With LDA, we obtain for K6ZnS4 (space group P63mc) a computed bandgap energy of 1.86 eV.
Calculations on CdZnTe2 (space group P3m1) (+0.75% biaxial strain in the (0001) plane) with HSE06@PBE yield a computed bandgap energy of 1.34 eV.